First-principles data

crystal & space group & case & functional & remark & result \\
\hline
orthorhombic Cr$_{5}$Ni$_{3}$ intermetallic & Cmmm & - & MEAM (force field) & doubtful: it relaxed to a cell whose proportions differ from the given one's by over 8% & bulk modulus 189 GPa \\
trigonal Ir$_{2}$Co$_{7}$Ni intermetallic & P3m1 & under 20 GPa pressure & r2SCAN-L & - & magnetic moment per atom 1.25 μ_B/atom \\